First-principles data

| Compound | Space group | Theory | Bulk modulus B [GPa] |
|---|---|---|---|
| Fe3CoB4 | Pmm2 | r2SCAN meta-GGA | 258 |
| KMg₂RhSb₃O₁₁(OH) | P1̄ | r2SCAN meta-GGA | 96 |
| Ga₂Al₄O₉ | P3̄c1 | r2SCAN meta-GGA | 249 |
| La₄Cu₃WO₁₂ | P2₁/c | r²SCAN+U | 122 |
| PdTi₄Te₈ | P3̄m1 | r2SCAN meta-GGA | 45 |
| CuGe₂ | Fm3̄m | r2SCAN meta-GGA | 95 |
| Li23Nb8O32 | Cm | r2SCAN meta-GGA | 96 |
| La2Gd4O9 | C2/m | r2SCAN meta-GGA | 139 |
| NbSeF9 | R3 | r²SCAN+rVV10 | 15 |
| Zr₇Co₄As₈ | F4̄3m | r2SCAN meta-GGA | 116 |
| Y2HfO5 | Pnma | r2SCAN meta-GGA | 160 |
| Li₄MgSi₂ | R3̄m | r²SCAN+rVV10 | 45 |
| YTa7O19 | P-6c2 | r2SCAN meta-GGA | 201 |
| LiTi₂Ta₆Nb₁₀C₁₅S₆ | P3̄1m | r2SCAN meta-GGA | 123 |
| Cu3As | P63/mmc | r2SCAN meta-GGA | 134 |
| CaTi₄Sn₃O₁₂ | P4mm | r2SCAN meta-GGA | 70 |
| LuPd₇ | Fm3̄m | r2SCAN meta-GGA | 165 |
| SbO₂(OH)·H₂O | Pc | r²SCAN+D4 | 59 |
| Ir₆Pt₂B₈IBr₂ | P1̄ | r2SCAN meta-GGA | 45 |
| Y₃ScAl₄O₁₂ | Pm | r2SCAN meta-GGA | 215 |
| LiPbB₅O₁₀ | P2₁/c | r2SCAN meta-GGA | 85 |
| LiIrBe₂ | Fm3̄m | r²SCAN+rVV10 | 149 |
| Ba₁₅BiCu₈W₈O₄₈ | Pm | r²SCAN+U | 121 |
| Pd3AsSe2S3 | P212121 | r2SCAN meta-GGA | 58 |
| Ti3Hg2C2 | R-3m | r2SCAN meta-GGA | 136 |
| TlO(OH) | Pmn2₁ | r²SCAN+rVV10 | 111 |
| Sc4TaN5 | Immm | r²SCAN+rVV10 | 246 |
| Ba₁₆BeV₇F₄₈ | P1̄ | r²SCAN+U | 40 |
| Dy₇As₃Se₆ | P3̄1m | r2SCAN meta-GGA | 55 |
| Li₂Mg₃SnP₄ | P3̄m1 | r2SCAN meta-GGA | 43 |
| GeOsS | P212121 | r²SCAN+rVV10 | 178 |
| CaNb₂C₃ | C2/m | r2SCAN meta-GGA | 206 |